First-principles data

* SrMgAu2Ge2 (11-20) surface in P-3m1, 4.4 Å thick layer: DFT (r2SCAN) average DOS within approximately ±0.2 eV of the Fermi level 0.354 states/eV per atom
* ScRh2Si (100) surface in I4/mmm, 8.2 Å thick layer: mBEEF average DOS within approximately ±0.2 eV of the Fermi level 0.432 states/eV per atom
* K2BF6 (010) surface in Cm, 5.2 Å thick layer: r²SCAN+rVV10 average DOS within approximately ±0.2 eV of the Fermi level 0.619 states/eV per atom
* TiRhCoSn (110) surface in F-43m, 4.4 Å thick layer: DFT (r2SCAN) (remark: not the ground state; doubtful) average DOS within approximately ±0.2 eV of the Fermi level 0.751 states/eV per atom, spin polarization near the Fermi level -19.29 %, maximum local spin moment 1.471 Bohr magnetons